Calculated properties

Ru(EtCp)2 adsorbed on a free monolayer of MoS2, coverage 0.72 per nm², intact | r2SCAN+rVV10 | min. nonbonded d(H···S), H in adsorbate, S in surface 2.79 Å | largest change in Ru-C bond length on adsorption -0.011 Å